Calculated properties

- surface-bound SiFI on (210)-oriented HfSi (silicon termination, axial lengths b < c < a): rev-vdW-DF2 net QTAIM charge on the adsorbate -0.48 e, work-function difference between the surface with and without the adsorbate, one adsorbate per 1.07 nm² 0.31 eV, wavenumber of the stiffest harmonic adsorbate mode 788 cm^-1
- non-crystalline In–Ga–Zn oxide with [In]:[Ga]:[Zn] = 3:2:1, In atom (bonded to 5 O; 2.53 Å from the defect) at interstitial H (charge +1; as a hydroxyl; nearest metals Ga at 2.4 Å, In at 2.5 Å, In at 2.8 Å, In at 2.9 Å and In at 3.0 Å): LAK on r2SCAN geometries (remark: such values missed their lab check, which had only other elements; a learned potential made the glass) ¹¹⁵In NMR quadrupolar coupling parameter C_Q -164 MHz
- TaS3 (space group C2/m), r2SCAN structure, axes b < c < a: DFT (PBEsol) (remark: without dispersion, so weakly bound layers or chains may lie too far apart) vF (Fermi-surface average) 5.43 ×10⁵ m/s
- abstraction reaction CoCl2 + SiCl3 → CoCl + SiCl4 in the gas phase: r2SCAN-D4//ωB97X-D3(BJ) (remark: the same calculation in ωB97M-V missed its lab check on transition metals' reaction enthalpies) enthalpy change from reactants to products at 298 K -32.8 kJ mol⁻¹
- dissociation of adsorbed SiH3CH3 into adsorbed SiH2CH3 and adsorbed H on the Si-terminated (011) surface of PtSi (b < a < c setting) precovered with 7.6 F per nm², slab area 1.58 × 10⁻¹⁴ cm² per cell: harmonic transition-state theory on rev-vdW-DF2 (remark: this method missed its lab check on clean surfaces' barriers; the surface itself rearranges; the layer rearranges into a lower form than its reference; it may split as it lands; the layer has a lower arrangement that the search missed; the saddle has no imaginary mode on a rigid slab; counts from the reactant's rearranged layer; the top may be too high, as its layer is in a higher form than the reactant's; may include a further rebuilding of the surface) log10 kf(200 °C) in s⁻¹ 4.6, log10 kf(300 °C) in s⁻¹ 5.9, log10 kf(400 °C) in s⁻¹ 6.9
- α-cristobalite SiO2(101) with 4.9 single silanols per nm², C atom (in C12H33N4Ti; bonded to 3 H and N; one of 4 alike) of reacted Ti(NEtMe)4 (turned into C12H33N4Ti (with H from the slab, on O)), coverage 0.61 per nm²: r2SCAN ΔSCF on r2SCAN+rVV10 geometries (remark: not checked against measurements; other products may be lower) core-level C 1s binding-energy shift (relative to C bonded to 3 H and N in gaseous Ti(NEtMe)4, a mean over 4 such atoms) 0.02 eV, initial-state part of the C 1s shift (relative to C bonded to 3 H and N in gaseous Ti(NEtMe)4, a mean over 4 such atoms) 0.59 eV, final-state (screening) part of the C 1s shift (relative to C bonded to 3 H and N in gaseous Ti(NEtMe)4, a mean over 4 such atoms) -0.57 eV
- bare α-Al2O3(0001), surface Al atom (bonded to 3 O, and to Cl of the adsorbate; 0.5 Å above the adsorbate-free surface's top heavy atom; one of 2 alike) beside reacted SiCl2 (split into Si (on O) and 2 × Cl (on Al)), coverage 0.73 per nm²: r2SCAN+rVV10 (remark: other products may be lower) smallest bonded Al–O distance 1.72 Å, longest Al–O bond 1.88 Å, Al–Cl(ads) bond length 2.11 Å
- monoclinic HfO2, fluorine-for-oxygen substitution adjacent to a calcium-for-hafnium substitution, charge 0, spin 1/2, on the O site with 3 Hf at a mean 2.08 Å, about C1 symmetry, nucleus: Ca with 1 F at 2.23 Å and 6 O at 2.25 to 2.38 Å, part of the defect, 2.35 Å from the atom with the most spin: r2SCAN on HSE06 geometries (remark: this charge is never the stable one; the sign means little, as η is near 1) ⁴³Ca quadrupolar coupling constant CQ 3.30 MHz
- fluorinated monoclinic HfO2(-111) surface at a F coverage of 18.3 nm⁻², reaction Hf* + 4 F* + 2 THF(g) → Hf vacancy + HfF4(THF)2(g) at a top Hf atom (originally bonded to 6 F; already out on the surface, 6.3 Å from its lattice site), after surface restructuring, in a cell of 1.31 nm²: rev-vdW-DF2//r2SCAN+rVV10 (remark: not checked against measurements; the surface has many rebuilt forms, and lower ones may exist; the surface is metastable, as it has a lower form) ΔE_rxn per atom removed (overall reaction) 0.29 eV
- yttrium aluminum garnet (Y3Al5O12), rhodium-for-yttrium substitution: r2SCAN with HSE06 band edges (remark: less sure for a partly filled d or f shell; the host's gap may be too narrow) charge-state transition level (2+/+) referenced to the VBM 0.92 eV, charge-state transition level (2+/+) under the CBM 5.33 eV, charge-state transition level (+/0) referenced to the VBM 2.04 eV, charge-state transition level (+/0) under the CBM 4.21 eV, charge-state transition level (0/-) referenced to the VBM 3.07 eV, charge-state transition level (0/-) under the CBM 3.18 eV
- aqueous [Cu(HO2)(H2O2)(O2)(H2O)], square planar, triplet, ligand bound by 2 O and 1 OH, protonated at O ×2 and coordinated O; ligand, in any protonation state: peroxide: ωB97M-V/SMD//B3LYP-D4 with no outer waters (remark: a ligand is largely a radical, so the oxidation state is only formal) IAO partial charge of Cu 1.29 e, H2O2 ligand charge (IAO) 0.01 e, O2 ligand charge (IAO) -0.67 e, HO2 ligand charge (IAO) -0.69 e, total IAO partial charge of the H₂O ligand 0.06 e, maximum hydrogen IAO charge 0.441 e
- non-crystalline In–Ga–Zn oxide with [In]:[Ga]:[Zn] = 1:4:1, O atom (neighbours Ga at 1.85 Å (which has 5 O), Ga at 1.93 Å (5 O), In at 2.11 Å (5 O)), quenched sample no. 7, free of defects, convolved with a 1 eV broadening function, energies calibrated on the observed peak of ZnO: r2SCAN with half a core hole (remark: not checked against measurements; a learned potential made the glass) oxygen K-edge photoabsorption cross section at peak 1 of 3 1.10 Mb, σ_abs at O K-edge peak 2 of 3 1.11 Mb, O K-edge XAS peak height (absolute cross section, 3rd of 3 peaks) 0.50 Mb
- β-ZrF4(100) surface, reaction Zr* + 4 F* + 4 iPrOH(g) → Zr vacancy + Zr(OiPr)4(g) + 4 HF(g) at a top Zr atom (originally bonded to 6 F), periodic surface cell, 1.54 nm² in area: rev-vdW-DF2//r2SCAN+rVV10 (remark: r2SCAN+rVV10 missed its lab check on which materials etch) ΔE_rxn per atom removed (overall reaction) 4.28 eV
- VSi2 (space group P6222), bromine in an interstitial position, energetically most favorable site, Br dislodges Si and takes its place, 5 V and 9 Si around Br, host Si moved off regular sites, for HBr decomposing to dissolved Br and free H2: r2SCAN+rVV10 on rescaled r2SCAN geometries (remark: not checked against measurements; the lowest interstitial has a host atom off its site, which may take a high barrier to reach; in the undisturbed crystal it would dissolve less, bind to vacancies much more strongly and perhaps move faster) E_sol (no ZPE) 8.41 eV, ZPE-corrected solution energy (ZPE from r2SCAN) 8.41 eV
- elementary step Co(CH3C(O)CC(CH3)O)(ads) → Co(ads) + CH3C(O)CC(CH3)O(ads) on the mixed Co/Si-terminated CoSi2(110) surface: rev-vdW-DF2 (remark: this method puts whole depositions too far uphill; the surface itself rearranges) ΔrE for separately adsorbed species -0.48 eV
- amorphous GaZnO_x (Ga/Zn = 2/1), Ga atom (bonded to 4 O; 2.70 Å from the defect) at interstitial H (charge -1; as H on metal; nearest metals Ga at 1.6 Å, Ga at 2.7 Å, Zn at 2.8 Å, Zn at 3.0 Å and Ga at 3.0 Å): r2SCAN meta-GGA (remark: not checked against measurements; a learned potential made the glass; usually not the lowest form at this charge; includes a lasting rearrangement of the glass; without the cell's charged background, about 0.2 eV higher per unit of positive charge; with the core hole its sign may differ) Ga 1s BE shift (initial state only) vs. mean Ga BE of the defect-free film 0.15 eV, Ga 1s binding energy shift without final-state effects, relative to the same atom in the absence of the defect 0.15 eV